At the rSCAN level, α-GeSe shows an electron effective mass of 0.23 m_0.
According to LDA, SrO2 (No. 139) has an electron effective mass of 0.59 m_0.